Calculated properties

DFT-LDA gives SnCuRuTi (I-4m2) a formation enthalpy of -0.27 eV per atom. DFT (PBEsol) predicts that Zn2SnO4 (zinc orthostannate) (Imma) has a formation enthalpy of -1.44 eV per atom. optB88-vdW predicts that WGeSi (P-62m) has a formation enthalpy of 0.42 eV per atom. hybrid DFT (HSE06) gives AuCuPd2 (P4/mmm) (remark: doubtful: it relaxed to a cell whose proportions differ from the given one's by over 8%) a formation enthalpy of -0.17 eV per atom. r²SCAN+rVV10 predicts that Ga2Co2La (I4/mmm) has a formation enthalpy of -0.33 eV per atom. DFT (PBEsol) predicts that Rb3VO4 (rubidium orthovanadate) (P-43m) has a formation enthalpy of -2.11 eV per atom. PET-OMat-S (machine-learned potential) predicts that Pd8NbTa3 (C2/m) has a formation enthalpy of -0.46 eV per atom. WC predicts that SrSnSSe (P4/mmm) has a formation enthalpy of -1.27 eV per atom.